First-principles data

We ran r2SCAN on substitutional Ge on the Ga site in HfCoNiGa (#216) (site fraction 1/8) and found that its density of states within about 0.4 eV of the Fermi level is 0.303 states/eV per atom, its spin polarisation near the Fermi level is -3.97 % and its largest spin moment on one atom is 1.520 μB.